formula  symmetry  system  method  result  measured
zirconium ruthenium antimonide Zr5RuSb3  P6_3/mcm  -  r2SCAN  ρ_calc 7.98 g/cc; energy above the convex hull of competing phases 82 meV per atom; cohesive energy of the solid 5.43 eV/atom; electronic DOS g(E_F) 0.94 per eV per atom  -
KSrCaNF2  P3m1  -  r2SCAN  ρ_calc 3.45 g/cc; energy above the convex hull of competing phases 22 meV per atom; cohesive energy of the solid 4.28 eV/atom  -
Sr3MgZnAs2Se2  R3m  -  r²SCAN+rVV10  ρ_calc 4.61 g/cc; energy above the convex hull of competing phases 4 meV per atom; cohesive energy of the solid 3.92 eV/atom  -
sodium platinum oxide Na6Pt2O  Fm-3m  -  r2SCAN  ρ_calc 4.93 g/cc; energy above the convex hull of competing phases 222 meV per atom; cohesive energy of the solid 2.67 eV/atom  -
Nb3VO6(SO4)4  P-1  -  r²SCAN+rVV10  ρ_calc 3.04 g/cc; energy above the convex hull of competing phases 37 meV per atom; cohesive energy of the solid 5.35 eV/atom  -
V-Mn-Co compound VMn3Co4  Im-3m  -  r2SCAN  ρ_calc 7.88 g/cc; energy above the convex hull of competing phases -10 meV per atom; cohesive energy of the solid 4.35 eV/atom; electronic DOS g(E_F) 0.30 per eV per atom  -
Pd7Se4  P21212  -  r2SCAN  ρ_calc 9.12 g/cc; energy above the convex hull of competing phases -6 meV per atom; cohesive energy of the solid 3.83 eV/atom; electronic DOS g(E_F) 0.44 per eV per atom  density 9.39 g/cm³ (annealed at 405 C)
TeO2F2  P2_1/c  -  r2SCAN  ρ_calc 5.08 g/cc; energy above the convex hull of competing phases -5 meV per atom; cohesive energy of the solid 3.47 eV/atom  -
Ca2HfZrO6  P21/c  -  r2SCAN  ρ_calc 5.79 g/cc; energy above the convex hull of competing phases 0 meV per atom; cohesive energy of the solid 6.95 eV/atom  -
BeSi3As2  I-4m2  -  r2SCAN  ρ_calc 3.47 g/cc; energy above the convex hull of competing phases 15 meV per atom; cohesive energy of the solid 4.10 eV/atom  -
Heusler Co2ZrSn  -  -  r2SCAN  ρ_calc 8.87 g/cc; energy above the convex hull of competing phases -39 meV per atom; cohesive energy of the solid 5.00 eV/atom; electronic DOS g(E_F) 0.19 per eV per atom  density 8.99 g/cm³ (AlCu2Mn type, X-ray density)
Ta-Rh-Pt compound Ta7Rh23Pt10  P-6m2  -  PBEsol  ρ_calc 16.09 g/cc; energy above the convex hull of competing phases 54 meV per atom; electronic DOS g(E_F) 0.91 per eV per atom  -
LiY7Ni7TiF40  P1  -  HSE06  ρ_calc 3.85 g/cc; energy above the convex hull of competing phases 56 meV per atom  -
zirconium titanium molybdenum oxide ZrTi4MoO13  C2/m  -  r²SCAN+rVV10  ρ_calc 4.29 g/cc; cohesive energy of the solid 6.74 eV/atom  -
barium aluminum silicide BaAlSi  P-6m2  -  r2SCAN  ρ_calc 3.82 g/cc; energy above the convex hull of competing phases -30 meV per atom; cohesive energy of the solid 3.90 eV/atom; electronic DOS g(E_F) 0.46 per eV per atom  -
tungsten rhenium iodide WRe2I9  P2_1/m  -  r²SCAN+rVV10  ρ_calc 6.51 g/cc; energy above the convex hull of competing phases 16 meV per atom; cohesive energy of the solid 3.21 eV/atom  -
magnesium titanium nitride MgTi2N3  P-3m1  -  PBEsol  ρ_calc 4.71 g/cc; energy above the convex hull of competing phases -3 meV per atom; electronic DOS g(E_F) 0.25 per eV per atom  -
Co4GaGeAs2  Pm  -  r²SCAN+rVV10  ρ_calc 8.50 g/cc; energy above the convex hull of competing phases 42 meV per atom; cohesive energy of the solid 4.31 eV/atom; electronic DOS g(E_F) 0.23 per eV per atom  -
Ta2FeOsAl2  Cmcm  -  r2SCAN  ρ_calc 12.36 g/cc; energy above the convex hull of competing phases 29 meV per atom; cohesive energy of the solid 6.39 eV/atom; electronic DOS g(E_F) 0.47 per eV per atom  -
A-La2O3  -  -  r2SCAN  ρ_calc 6.58 g/cc; energy above the convex hull of competing phases -446 meV per atom; cohesive energy of the solid 6.96 eV/atom  density 6.51 g/cm³ (hexagonal, X-ray), cohesive energy 7.04 eV per atom
chromium titanium oxide Cr2TiO8  P-3m1  -  r²SCAN+U+rVV10  ρ_calc 3.18 g/cc; energy above the convex hull of competing phases 55 meV per atom  -
cesium tantalum niobium antimonide CsTa28Nb16Sb8  P4/mmm  -  r2SCAN  ρ_calc 10.91 g/cc; cohesive energy of the solid 6.64 eV/atom; electronic DOS g(E_F) 0.955 per eV per atom  -
indium aluminum nitride InAl2N3  P4_2/mnm  -  r2SCAN  ρ_calc 4.71 g/cc; energy above the convex hull of competing phases 59 meV per atom; cohesive energy of the solid 5.06 eV/atom  -
IrSbTe  Pmn2_1  -  r²SCAN+rVV10  ρ_calc 10.64 g/cc; energy above the convex hull of competing phases 14 meV per atom; cohesive energy of the solid 4.77 eV/atom  IrSbTe (pyrite type, P213): density 11.2 g/cm³ (298 K, ordered, X-ray density)
Lu8YAl7O24  P-1  no spin  PBE0  ρ_calc 8.21 g/cc  -
scandium niobium carbide ScNb3C3  I4_132  -  r2SCAN  ρ_calc 6.56 g/cc; energy above the convex hull of competing phases 38 meV per atom; cohesive energy of the solid 7.29 eV/atom; electronic DOS g(E_F) 0.30 per eV per atom  -
Ta-Mo-Sn compound TaMo2Sn  P4/nmm  no spin  r2SCAN  ρ_calc 11.58 g/cc; cohesive energy of the solid 5.57 eV/atom; electronic DOS g(E_F) 0.678 per eV per atom  -
Nb-Mo-Co-Sn compound Nb15MoCo16Sn16  I-43m  -  r2SCAN  ρ_calc 8.65 g/cc; energy above the convex hull of competing phases 17 meV per atom; cohesive energy of the solid 5.02 eV/atom; electronic DOS g(E_F) 0.26 per eV per atom  -
scandium tantalum carbide Sc3TaC3  P2_1/m  -  r²SCAN+rVV10  ρ_calc 6.03 g/cc; energy above the convex hull of competing phases 5 meV per atom; cohesive energy of the solid 7.05 eV/atom; electronic DOS g(E_F) 0.30 per eV per atom  -
Ir-Zn-Ga compound Ir3ZnGa2  P-3m1  -  revTPSS  ρ_calc 15.99 g/cc; electronic DOS g(E_F) 0.17 per eV per atom  -
Pd3As4P2  Pca2_1  -  r2SCAN  ρ_calc 6.99 g/cc; energy above the convex hull of competing phases 67 meV per atom; cohesive energy of the solid 3.72 eV/atom; electronic DOS g(E_F) 0.21 per eV per atom  -
scandium hafnium carbide Sc4Hf2C5  P2/m  -  r2SCAN  ρ_calc 6.43 g/cc; cohesive energy of the solid 6.81 eV/atom; electronic DOS g(E_F) 0.348 per eV per atom  -